Simulation summary

With r²SCAN, we obtain for B2 ScAl an incompressibility of 82 GPa.